Simulation summary

With r²SCAN+rVV10//rev-vdW-DF2, we obtain for the reaction acac* → CH3C(CH)O* + CH3CO* on Ru(10-15) (acac: acetylacetonate) (remark: not checked against measurements) a reaction energy (each species adsorbed separately) of -0.02 eV. With ωB97M-V//r²SCAN+rVV10, we obtain for the reaction Si3H8 → SiH2(SiH3)* + SiH3* (opening one of the surface's Si-O bonds) on dried amorphous SiO2, with strained, exposed Si and 1.4 free OH per nm² (1.45 nm² cell) (remark: not checked against measurements; one patch of a glass that a learned potential made; the slab has a lower form) a reaction energy (from the separated reactants to the adsorbed products) of -1.47 eV. With r²SCAN+rVV10//rev-vdW-DF2, we obtain for the elementary step HF* → F* + H* on C/Mo(110) (C precoverage 11.6 nm⁻²) (A = 1.12 nm²) (remark: not checked against measurements; the surface itself rearranges; the layer rearranges into a lower form than its reference; an adsorbed state may be short-lived; the layer has a lower arrangement that the search missed; the search may have missed a lower arrangement of the layer; may include a further rebuilding of the surface) a reaction energy (each species adsorbed separately) of -1.90 eV. With optB88-vdW//rev-vdW-DF2, we obtain for the reaction C2* → 2 C* on Sc/Si-terminated ScSi(010) (axes c < a < b) (remark: not checked against measurements) a reaction energy (each species adsorbed separately) of 1.31 eV. With HSE06-D3(BJ)//r²SCAN+rVV10, we obtain for the reaction SiH3* → SiH2* + H* (decomposition of an adsorbed fragment; the group's H moves to a surface Si atom that is three or more bonds from its site, and its Si atom bonds to a surface Si atom that is two bonds from its site) at the two atoms of one dimer (Si-SiH3 and Si-H) on otherwise clean Si(001)-2×1 (2.36 nm² cell) (remark: not checked against measurements; a bare dimer is flat rather than buckled in some state) a reaction energy of -0.58 eV and a reaction energy (to the product, at the best site found) of -0.84 eV. Calculations on the etch step (*Si)Si(OH)3 + H2O(g) → *SiH + Si(OH)4(g) (H2O breaking the last Si-Si back bond; once the site has reacted with 2 H2O) on Si$_{0.5}$Ge$_{0.5}$(100)(2×1) with two H per dimer (one on each atom) (Si site with initial bond lengths Si–O 1.63, 1.64, 1.65 Å and Si–Si 2.36 Å, 2.36 Å bond cleaved, 1.22 nm² cell) with RPBE//r²SCAN+rVV10 (remark: not checked against measurements; may include the relief of strain in an etched pit; one random arrangement of the alloy) yield a reaction energy (from the separated reactants to the separated products) of -1.70 eV, a reaction energy (from the separated reactants to the adsorbed products, before desorption) of -1.43 eV and a desorption energy of the gaseous product of -0.27 eV. With optB88-vdW//rev-vdW-DF2, we obtain for the reaction Rh(C2H4)2(acac)* + O* → Rh(C2H4)2* + CH3C(O)2CHC(CH3)O* on Rh(111) (acac: acetylacetonate) (remark: this method puts whole depositions too far uphill) a reaction energy (each species adsorbed separately) of 0.94 eV. Calculations on the reaction O-H* + AlMe2(OiPr) → O-AlMe(OiPr)* + CH4 (AlMe2(OiPr) = isopropoxodimethylaluminium) at a full inhibitor layer of aniline (bound by aniline + OH* → C6H6N* + H2O; 4.5 per nm²), less one molecule per cell, on OH-terminated amorphous Al$_2$O$_3$ (7.2 OH nm⁻²) (supercell area of 1.11 nm²) with r²SCAN+rVV10 (remark: not checked against measurements; one patch of a glass that a learned potential made; other bonds change too; the slab has a lower form) yield a reaction energy (from the separated reactants to the adsorbed products) of -1.36 eV and a reaction energy (from the separated reactants to the separated products) of -2.52 eV. With optB88-vdW//r²SCAN+rVV10, we obtain for the reaction [C4H9S]* + RuO4 → [C4H9S]ORuO3* at a full inhibitor layer of butanethiol (bound by BuSH → C4H9S* + ½ H2; 5.6 per nm²) on TiN (100), bare (supercell area of 1.78 nm²) (remark: not checked against measurements; other bonds change too; the reference layer relaxed to a lower form) a reaction energy (from the separated reactants to the adsorbed products) of -2.16 eV. With RPBE//rev-vdW-DF2, we obtain for the reaction [CH3][N]1[SiH]2[N]([CH3])[C]12[CH3]* → cyclo[C(CH3)(NCH3)N(CH3)SiH]* on Ir(111) (remark: not checked against measurements; a pose with a barely broken bond is lower; a bond is so stretched that an adsorbate may be little more than its pieces) a reaction energy (each species adsorbed separately) of 0.40 eV. Calculations on the reaction Hf(HN(CH3)2)(N(CH3)2)(NH)* → Hf(N(CH3)2)(NH)* + HN(CH3)2* on Hf/N-terminated HfN(100) with r²SCAN+rVV10//rev-vdW-DF2 (remark: this method puts whole depositions too far uphill; the program warned about an electronic state) yield a reaction energy (each species adsorbed separately) of -0.09 eV. With r²SCAN+rVV10, we obtain for the reaction Hf(NMe2)4 → HfC8H24N4(H2)* (in which the surface's O-H bond parts, with what it took from the surface in brackets; Hf(NMe2)4 = tetrakis(dimethylamido)hafnium) at a full inhibitor layer of (dimethylamino)trimethylsilane (bound by SiMe3(NMe2) + H* → SiC3H9* + C2H7N; 2.7 per nm²), less one molecule per cell, on amorphous WO3 with 4.1 OH per nm² (a model of tungsten's native oxide) (1.46 nm² cell) (remark: not checked against measurements; one patch of a glass that a learned potential made) a reaction energy (from the separated reactants to the adsorbed products) of -0.89 eV. With r²SCAN+rVV10, we obtain for the reaction Si-N + HF → Si-F + H-N of one molecule with one Si-N bond in amorphous SiOCN (hydrogen content 11 at.%, cell composition Si$_{40}$O$_{40}$N$_{18}$C$_{10}$H$_{14}$) (for a single 1.73 Å bond selected for its low transition-state energy, attacked Si coordinated by 3 O and 1 N, leaving N by 1 H and 2 Si at 116° and 116° to that bond) (remark: this method missed its lab check on reaction energies; the glass is a bond-switching model) a reaction energy (from the free gas and the empty glass, negative if favourable) of -0.61 eV. Calculations on the RhSi(011) surface process Rh(CH$_2$CHCH$_2$)(CO)$_2$* + H* → Rh(CO)$_2$* + CH$_3$CHCH$_2$* (terminating layer Si, MnP-type crystal, axis order b < a < c) with RPBE//rev-vdW-DF2 (remark: this method puts whole depositions too far uphill) yield a reaction energy (each species adsorbed separately) of -0.88 eV. With r²SCAN+rVV10, we obtain for the reaction Si-O + HBr → Si-Br + H-O of one molecule with one Si-O bond in P-doped silica glass (PSG, atomic P/Si = 1/8, Si$_{32}$P$_4$O$_{74}$ supercell) (one site chosen for a low-lying TS, d(Si–O) = 1.63 Å, ∠Si–O–Si = 126°, 4 O on the attacked Si, 2 Si on the leaving O) (remark: this method missed its lab check on reaction energies; the glass is a bond-switching model; the attacked bond doesn't fully break) a reaction energy (from the free gas and the empty glass, negative if favourable) of 0.30 eV. Calculations on the reaction Hf(NMe2)4 → Hf(NMe2)3* + NMe2* (Hf(NMe2)4 = tetrakis(dimethylamido)hafnium) at a full inhibitor layer of acetic acid (bound by AcOH + OH* → C2H3O2* + H2O; 4.1 per nm²), less one molecule per cell, on amorphous MoO$_3$ with 4.1 × 10¹⁴ OH/cm² (model of Mo native oxide) (supercell area of 1.46 nm²) with optB88-vdW//r²SCAN+rVV10 (remark: not checked against measurements; a structure isn't fully relaxed; one patch of a glass that a learned potential made; other bonds change too; the reference layer relaxed to a lower form) yield a reaction energy (from the separated reactants to the adsorbed products) of -2.03 eV. Calculations on the reaction Si-H + HCl → Si-Cl + H2 of one molecule with one Si-H bond in hydrogenated a-SiC containing 42 atom % H (Si$_{40}$C$_{44}$H$_{60}$ supercell) (for one typical Si–H bond of length 1.51 Å, with Si bound to 1 H and 3 C and the departing H bound to 1 Si) with PBE0-D3(BJ) on r²SCAN+rVV10 geometries (remark: the same calculation in r2SCAN+rVV10 missed its lab check on reaction energies; the glass is a bond-switching model) yield a reaction energy (from the free gas and the empty glass, with the by-product removed to the gas, negative if favourable) of -0.28 eV. With optB88-vdW//r²SCAN+rVV10, we obtain for the reaction Ru(tmm)(CO)3 → Ru(tmm)(CO)2* + CO (Ru(tmm)(CO)3 = tricarbonyl(trimethylenemethane)ruthenium) at a full inhibitor layer of butylamine (bound by BuNH2 → C4H11N*; 1.7 per nm²) on amorphous Si$_3$N$_4$ surface with 4.3 NH$_2$ nm⁻² and 4.3 NH nm⁻² (supercell area of 1.16 nm²) (remark: not checked against measurements; its edge-sharing tetrahedra may be unusually reactive; one patch of a glass that a learned potential made; the reference layer relaxed to a lower form; the slab has a lower form) a reaction energy (from the separated reactants to the adsorbed products) of 0.11 eV and a reaction energy (from the separated reactants to the separated products) of 0.28 eV. Calculations on the reaction CH3CCCCH2* → CH2CCCCH2* + H* on Ru/Si-terminated CsCl-type RuSi(110) with RPBE//rev-vdW-DF2 (remark: not checked against measurements) yield a reaction energy (each species adsorbed separately) of 0.49 eV. Calculations on the reaction Si-C + H2 → Si-H + H-C of one molecule with one Si-C bond in amorphous SiBCN (hydrogen content 8 at.%, cell composition Si$_{28}$B$_{24}$N$_{54}$C$_8$H$_{10}$) (for a single 1.82 Å bond selected for its low transition-state energy, attacked Si coordinated by 3 N and 1 C, leaving C by 1 B and 2 Si at 106° and 133° to that bond) with rev-vdW-DF2 on r²SCAN+rVV10 geometries (remark: the same calculation in r2SCAN+rVV10 missed its lab check on reaction energies; the glass is a bond-switching model; other bonds change too; this glass's gap and easiest reactions may be those of defects; the attacked bond doesn't fully break; counted from a lower form of the glass) yield a reaction energy (from the free gas and the empty glass, negative if favourable) of 0.33 eV. Calculations on the reaction CHCHCHO* → CCHCHO* + H* on Cu(111) with optB88-vdW//rev-vdW-DF2 (remark: not checked against measurements) yield a reaction energy (each species adsorbed separately) of 0.40 eV. Calculations on the reaction SiH2Cl* + H* → SiH2* + HCl(g) (elimination from an adsorbed fragment; the group's Cl leaves with the other site's H) at neighbouring atoms of two dimers in one row (Ge-SiH2Cl and Ge-H) on Ge(001)-(2×1):H surface, apart from the reacting sites (surface supercell of 2.56 nm²) with r²SCAN+rVV10 (remark: not checked against measurements; the path's product lies well above the lowest) yield a reaction energy (to the separated products) of 2.95 eV, a reaction energy (to the adsorbed products, before desorption) of 2.55 eV and a desorption energy of the gaseous product of 0.40 eV. Calculations on the dissociation of adsorbed Mo(NH$_2$)F$_4$ into adsorbed Mo(NH$_2$)F$_3$ and F on Mo/N-terminated β-Mo$_2$N(001) with r²SCAN+rVV10//rev-vdW-DF2 (remark: this method puts whole depositions too far uphill; may include the slab's own magnetism) yield a reaction energy (each species adsorbed separately) of -0.25 eV. Calculations on the elementary step SiHI$_3$* + * → SiI$_3$* + H* on NiSi$_2$(111) with Si termination with r²SCAN+rVV10//rev-vdW-DF2 (remark: not checked against measurements) yield a reaction energy (each species adsorbed separately) of -1.13 eV.